| Crystal | Case | Theory | Remark | Result |
|---|---|---|---|---|
| chd adsorbed on Mo/Si-terminated tetragonal MoSi2(110) | chd: 1,3-cyclohexadiene | rev-vdW-DF2 | - | ZPE change on adsorption 0 eV; adsorbate net charge from Bader charge analysis -1.40 e; ΔWF on adsorption, 1.25 nm² per adsorbate -0.47 eV; highest unscaled harmonic adsorbate frequency ω_max 3054 cm-1 |
| CO2 on the Al-terminated (10-11) surface of Ni2Al3 | - | rev-vdW-DF2 | - | ZPE change on adsorption 0 eV; adsorbate net charge from Bader charge analysis -1.82 e; ΔWF on adsorption, 1.21 nm² per adsorbate 0.44 eV; highest unscaled harmonic adsorbate frequency ω_max 1254 cm-1 |
| cyclo[CH(CH3)CH2CH2CH2CH2] adsorbed on Al-terminated D0₂₃-ZrAl3(110) | - | rev-vdW-DF2 | - | ZPE change on adsorption -0.02 eV; adsorbate net charge from Bader charge analysis -0.10 e; ΔWF on adsorption, 1.47 nm² per adsorbate -0.17 eV; highest unscaled harmonic adsorbate frequency ω_max 2992 cm-1 |
| SiCl3CH3 adsorbed on CoSi2(110) exposing both Co and Si atoms | - | rev-vdW-DF2 | - | ZPE change on adsorption 0.01 eV; adsorbate net charge from Bader charge analysis -0.02 e; ΔWF on adsorption, 1.21 nm² per adsorbate -0.31 eV; highest unscaled harmonic adsorbate frequency ω_max 3034 cm-1 |
| Al(N(CH3)2)2(EtCp) adsorbate on the Al/Ru-terminated RuAl(110) surface | - | rev-vdW-DF2 | an adsorbate's ring lies on the surface, and has nearly left its metal | ZPE change on adsorption 0 eV; ΔWF on adsorption, 1.77 nm² per adsorbate -0.99 eV; highest unscaled harmonic adsorbate frequency ω_max 3075 cm-1 |